According to HSE06, a Si_3≡C• defect near the interface of SiO₂ on the polar faces of 4H-SiC (0.8 Å into the 4H-SiC from interface 2, the C face, (000-1), of 4H-SiC against SiO2, total charge 0, reaction: C-H + HCl → C-Cl + H2) (remark: one path at one site in one model; not checked against measurements) has an initial-state energy relative to the isolated neutral passivated site and gas-phase HCl of 0.39 eV, a TS energy vs. isolated neutral passivated site + HCl(g) of 6.85 eV, a FS energy vs. lone neutral passivated center and HCl(g) of 2.89 eV and a total-energy change from separated reactants to separated products of 2.76 eV.